Simulation summary

Q: What does r2SCAN+rVV10 give for the etch step (*C)3SiH + H(g) → (*C)2SiH2 + *C• (H• breaking the Si-C back bond, from the Si side) on (0001) face of 4H-SiC with one hydrogen atom bonded to every surface silicon atom (0.98 nm² cell) (remark: on the hexagonally stacked one of this polytype's two terraces)?
A: The Si-H distance at the transition state (a bond that the reaction forms) is 1.54 Å, the Si-C distance at the transition state (a bond that the reaction breaks) is 2.32 Å and the lower bound on the transition state's imaginary frequency is 253 cm-1.

Q: What does r2SCAN+rVV10 give for the reaction C3H9Si* + H2 → C3H10Si + H* at a full inhibitor layer of (diethylamino)trimethylsilane (bound by SiMe3(NEt2) + H* → SiC3H9* + C4H11N; 0.7 per nm²) on methyl-terminated amorphous SiO2 with residual OH (2.8 Si-CH3 and 1.4 OH per nm²), a model of SiOCH (1.45 nm² cell) (remark: one patch of a glass that a learned potential made; the slab may have a lower form)?
A: The Si-H distance at the transition state (a bond that the reaction forms) is 1.74 Å, the H-O distance at the transition state (a bond that the reaction forms) is 1.30 Å, the H-H distance at the transition state (a bond that the reaction breaks) is 0.93 Å, the Si-O distance at the transition state (a bond that the reaction breaks) is 2.08 Å, the lower bound on the transition state's imaginary frequency is 937 cm-1 and the zero-point correction to the transition-state energy (relative to the separated reactants) is 0.10 eV.

Task: estimate the r2SCAN+rVV10 result for the etch step (*Si)2(*SiH)SiH + H2(g) → (*Si)2SiH2 + *SiH2 (H2 breaking the Si-Si dimer bond) on dimer-reconstructed Si(100)-(2×1) surface with each dimer atom capped by one H (1.18 nm² cell).
Answer: Si-H distance at the transition state (a bond that the reaction forms, shorter of two) 1.79 Å, Si-H distance at the transition state (a bond that the reaction forms, longer of two) 2.25 Å, H-H distance at the transition state (a bond that the reaction breaks) 0.87 Å, Si-Si distance at the transition state (a bond that the reaction breaks) 3.15 Å and lower bound on the transition state's imaginary frequency 997 cm-1

Task: estimate the r2SCAN+rVV10 result for the reaction SiH2* → SiH* + H* (further dissociation; following SiH4 → SiH3* + H* and then SiH3* → SiH2* + H*; the grafted Si is bonded to three Ru of the surface) on pristine Ru(0001) surface (1.01 nm² cell) (remark: a ligand had already left the adsorbed group, unlike in the equation; the saddle may be that of another motion; the starting fragment isn't quite the equation's).
Answer: Si-H distance at the transition state (a bond that the reaction breaks) 1.82 Å and lower bound on the transition state's imaginary frequency 426 cm-1